Computed values

monoclinic Bi3AsSe3 (No. 11)
functional: r2SCAN+rVV10
enthalpy of formation: -0.3 eV atom⁻¹

cubic Sn3Ni20B6 (No. 225)
functional: r2SCAN meta-GGA
enthalpy of formation: -0.3 eV atom⁻¹

triclinic Al3PdF12 (No. 2)
functional: r2SCAN meta-GGA
enthalpy of formation: -3.2 eV atom⁻¹

orthorhombic Pt31GeS32 (No. 38)
functional: r2SCANh
enthalpy of formation: -0.6 eV atom⁻¹

triclinic Al17Sc2Ca47 (No. 1)
functional: r2SCAN meta-GGA
enthalpy of formation: -0.1 eV atom⁻¹

triclinic ZnK4O3 (No. 2)
functional: r2SCAN meta-GGA
enthalpy of formation: -1.4 eV atom⁻¹

tetragonal ZnBi2O6 (No. 136)
functional: r2SCAN meta-GGA
enthalpy of formation: -1.1 eV atom⁻¹

rhombohedral Sn4TiZr3O12 (No. 148)
functional: r2SCAN meta-GGA
enthalpy of formation: -2.6 eV atom⁻¹

cubic SnPd6Gd (No. 225)
functional: r2SCAN meta-GGA
enthalpy of formation: -0.7 eV atom⁻¹

orthorhombic Al2Be11Pd13 (No. 65)
functional: r2SCAN meta-GGA
enthalpy of formation: -0.6 eV atom⁻¹

NbFeSb (Pnma)
functional: r2SCAN meta-GGA
enthalpy of formation: 0.0 eV atom⁻¹

monoclinic ReFeO5 (No. 9)
functional: r2SCAN+U+rVV10
enthalpy of formation: -1.6 eV atom⁻¹

rhombohedral Pt3Ba8P (No. 166)
functional: r2SCAN+rVV10
enthalpy of formation: -0.7 eV atom⁻¹

cubic RhZn3Mg12Te16 (No. 217)
functional: r2SCAN+rVV10
enthalpy of formation: -0.8 eV atom⁻¹

orthorhombic MgK2S2 (No. 72)
functional: r2SCAN meta-GGA
enthalpy of formation: -1.5 eV atom⁻¹

monoclinic V2Ni2AgNaO8 (No. 11)
functional: r2SCAN+rVV10
enthalpy of formation: -1.9 eV atom⁻¹

hexagonal Ga3Ni5Ba (No. 187)
functional: r2SCAN meta-GGA
enthalpy of formation: -0.3 eV atom⁻¹

monoclinic RuBaO4 (No. 14)
functional: r2SCAN meta-GGA
enthalpy of formation: -1.8 eV atom⁻¹

LiRhAl2 (Cmcm)
functional: r2SCAN meta-GGA
enthalpy of formation: -0.7 eV atom⁻¹

orthorhombic IrRhGe2 (No. 31)
functional: DFT-LDA
enthalpy of formation: -0.5 eV atom⁻¹

Mg2ZnTeO6 (Pna21)
functional: r2SCAN+rVV10
enthalpy of formation: -2.1 eV atom⁻¹

trigonal PtPbTeO6 (No. 163)
functional: r2SCAN meta-GGA
enthalpy of formation: -1.0 eV atom⁻¹

B-type Y2O3
functional: r2SCAN0
enthalpy of formation: -3.9 eV atom⁻¹
measured: Y2O3 (Ia-3): formation enthalpy = -3.9494 eV/atom (298 K)

monoclinic Ni2Fe (No. 10)
functional: r2SCAN meta-GGA
enthalpy of formation: -0.1 eV atom⁻¹